{"compound": "hexagonal vanadium diboride", "system": "Ni substituting for vanadium, 1 out of 8", "method": "HSE06", "remark": "doubtful: it includes the strain energy of another functional's geometry", "substitution energy [eV]": 3.2}
{"compound": "tetragonal Fe2Ni3Cu", "space_group": "P4/mmm, tetragonal", "method": "LDA", "density of states within about 0.2 eV of the Fermi level [states/eV per atom]": 0.732, "spin polarisation near the Fermi level [%]": -54.21, "largest spin moment on one atom [μB]": 2.743}
{"compound": "WCr2", "space_group": "I4/mmm", "system": "(001) surface, 8.8 Å film", "method": "SCAN+rVV10", "density of states within about 0.2 eV of the Fermi level [states/eV per atom]": 0.771, "spin polarisation near the Fermi level [%]": 51.99, "largest spin moment on one atom [μB]": 2.910}
{"compound": "TiSTe", "space_group": "P2/m", "system": "sheet, 1 layer", "method": "LDA", "energy of formation [eV/atom]": -1.1}
{"compound": "CrB-type NbB", "space_group": "Cmcm", "system": "(100) surface, 9.8 Å film", "method": "optB88-vdW", "calculated band gap [eV]": 0.0, "experiment": "bulk NbB (B_f, Cmcm): band gap 0 eV (a metal, no gap)"}
{"compound": "rhombohedral KZn4P3", "space_group": "R-3m, rhombohedral", "system": "(11-20)-oriented surface, slab thickness = 6.0 Å", "method": "r²SCAN+rVV10", "ionization energy [eV]": 4.4}
{"compound": "rhombohedral AgSn2Sb", "space_group": "R-3m, rhombohedral", "system": "Pb substituting for Sn, 1 out of 14", "method": "r2SCAN", "lattice constant a [Å]": 4.259, "lattice constant c [Å]": 20.13, "mean distance from the doped site to its 6 nearest neighbours [Å]": 3.076, "change in volume per atom [%]": 0.662}
{"compound": "monoclinic Nb3B4", "space_group": "C2/m, monoclinic", "system": "Ta substituting for Nb (7-fold site), 1 out of 15", "method": "vdW-DF2", "density of states within about 0.4 eV of the Fermi level [states/eV per atom]": 0.307}
{"compound": "orthorhombic Zr3Ni", "space_group": "Cmcm, orthorhombic", "method": "r2SCAN", "density of states within about 0.2 eV of the Fermi level [states/eV per atom]": 1.063}
{"compound": "monoclinic PdNi2Se2", "space_group": "C2/m, monoclinic", "system": "Mg substituting for Ni, 1 out of 16", "method": "HSE06", "density of states within about 0.4 eV of the Fermi level [states/eV per atom]": 0.473}
{"compound": "monoclinic Ti7C2N5", "space_group": "C2/m, monoclinic", "method": "r2SCAN", "density of states within about 0.4 eV of the Fermi level [states/eV per atom]": 0.369}
{"compound": "tetragonal MgCdHg6S8", "space_group": "P-42m, tetragonal", "system": "neutral S on the Hg site (site 2 of 3), simulation box of 32 atoms", "method": "LDA", "calculated gap between filled and empty levels [eV]": 0.177}
{"compound": "cubic Fr3FeF6", "space_group": "Fm-3m, cubic", "system": "Zn substituting for Fe, 1 out of 4", "method": "r²SCAN+rVV10", "remark": "doubtful: the moment doesn't fit the electron count, so bands are partly filled on this k-mesh", "net spin moment of the cell [μB]": 14.76, "largest spin moment on one atom [μB]": 4.019}
{"compound": "2H-molybdenum(IV) sulfide", "system": "Co substituting for Mo, 1 out of 8", "method": "LAK", "net spin moment of the cell [μB]": 3, "largest spin moment on one atom [μB]": 1.960}
{"compound": "tetragonal LaY4Ag", "space_group": "P4/mmm, tetragonal", "system": "(101)-oriented surface, slab thickness = 10.4 Å", "method": "HISS+SOC", "density of states within about 0.2 eV of the Fermi level [states/eV per atom]": 1.087}
{"compound": "monoclinic aluminium niobate", "system": "Fe substituting for Al, 12.5% Fe doping", "method": "DSH", "calculated widest gap near the Fermi level [eV]": 4.504, "calculated gap between filled and empty levels [eV]": 4.504, "net spin moment of the cell [μB]": 3, "largest spin moment on one atom [μB]": 2.953}
{"compound": "cubic HfFe5", "space_group": "F-43m, cubic", "system": "neutral interstitial C atom, simulation box of 24 atoms", "method": "HSE06", "density of states within about 0.4 eV of the Fermi level [states/eV per atom]": 0.232, "spin polarisation near the Fermi level [%]": 18.43, "net spin moment of the cell [μB]": 50.4, "largest spin moment on one atom [μB]": 3.264}
{"compound": "rhombohedral Mg4Ag3Ge", "space_group": "R-3m, rhombohedral", "system": "(11-20)-oriented surface, slab thickness = 9.3 Å", "method": "PBEsol", "density of states within about 0.2 eV of the Fermi level [states/eV per atom]": 0.332}
{"compound": "tetragonal BaCuAs", "space_group": "I41md, tetragonal", "system": "(110)-oriented surface, slab thickness = 9.4 Å", "method": "PBEsol+U", "remark": "doubtful: it includes the strain energy of another functional's geometry", "surface energy [J/m2]": 0.6}
{"compound": "hexagonal Ti2TaZn6", "space_group": "P6/mmm, hexagonal", "system": "(10-10)-oriented surface, slab thickness = 12.6 Å", "method": "optPBE-vdW", "calculated band gap [eV]": 0.0}
{"compound": "tetragonal Pt12Pd3Ga", "space_group": "P4/mmm, tetragonal", "system": "neutral Pt vacancy (site 3 of 5), 32-atom supercell, referenced to the pure elements", "method": "PET-MAD-S 1.6 (machine-learned potential)", "defect formation energy [eV]": 1.3}
{"compound": "orthorhombic NiTi2O5", "space_group": "Cmcm, orthorhombic", "system": "(001)-oriented surface, slab thickness = 4.9 Å", "method": "r²SCAN+rVV10", "electron affinity [eV]": 3.1}
{"compound": "alpha-rubidium azide", "system": "Ra substituting for Rb, 1 out of 8", "method": "DD-RSH-CAM", "calculated widest gap near the Fermi level [eV]": 6.023, "calculated gap between filled and empty levels [eV]": 0.000}
{"compound": "tetragonal ThPt2B2C", "space_group": "I4/mmm, tetragonal", "system": "(100)-oriented surface, slab thickness = 3.8 Å", "method": "HSE06", "density of states within about 0.2 eV of the Fermi level [states/eV per atom]": 0.347}